{"compound": "amorphous InGaZnO4 (a-InGaZnO4)", "system": "Zn atom (with a share of the trapped electrons; neighbours O at 1.98, 2.01 and 2.08 Å; nearest metal In at 2.71 Å; 1.56 Å from the defect) at an O vacancy (charge 0; the missing O was bonded to 3 In and 1 Zn; nearest metals Zn at 1.6 Å, In at 2.0 Å, In at 2.3 Å, In at 2.5 Å and Zn at 3.0 Å)", "method": "r2SCAN", "remark": "a learned potential made the glass", "gain ΔN_s in sphere-integrated s-state occupation, referenced to the same atom in the defect-free system": 0.07}